Computed values

α-quartz silicon(IV) oxide (space group No. 154), nearest-neighbor C_O–K_i pair, charge +1, spin 1, about C1 symmetry, nucleus: K with 6 O at 2.43 to 2.85 Å and 1 C at 2.75 Å, part of the defect, 2.75 Å from the atom with the most spin by r²SCAN on HSE06 geometries => ³⁹K quadrupole coupling χ = eQV_zz/h -5.53 MHz, site spin magnetisation (Voronoi-cell integration) 0.034 electrons